First-principles data

Crystal; Case; Functional; Remark; Result
bare Mo(110) surface; "reaction ZnEt2 → C4H9Zn* + H* (by C-H scission; ZnEt2 = diethylzinc), lateral cell area: 1.12 nm²"; r2SCAN+rVV10; this method missed its lab check on barriers; "transition-state energy relative to the adsorbed state 0.32 eV; ETS relative to the separated reactants -1.72 eV"
gas-phase reaction Mo(CH2CHCH2)Cp(CO)2 → MoCp(CO)2 + CH2CHCH2; -; ωB97M(2)//PBE0-D3(BJ); "not checked against measurements; a ground state's spin is unsure"; heat of reaction, ΔH, at 298 K 361.8 kJ mol⁻¹
Ru(acac)3 adsorbed on amorphous Si3N4 with 4.3 NH2 and 4.3 NH per nm²; molecular adsorption, coverage 0.43 nm⁻²; r2SCAN+rVV10; "one small patch, and a learned potential made the glass; the surface is metastable, as it has a lower form"; "deformation energy of the surface 0.14 eV; molecular deformation energy on adsorption 0.12 eV; adsorbate-surface interaction energy relative to the deformed fragments -1.38 eV; E_ads,nl (nonlocal dispersion part of the adsorption energy) -0.81 eV"
(Sc, F) co-substituted perovskite SrHfO₃ (1 Sc on Hf sites and 1 F on O sites per 8 formula units); energetically preferred among sampled configurations, mechanically free, P1 structure; HSE06 on r2SCAN+rVV10 geometries; not checked against measurements; calculated Eg 5.81 eV